At the RPBE at r2SCAN's lattice level, aluminum replacing silicon adjacent to hafnium replacing silicon in alpha-quartz SiO₂ [P3₂21, trigonal] (q = 0, point group C1) shows an average distance between the defect Al atom and 4 neighboring O atoms of 1.747 Å.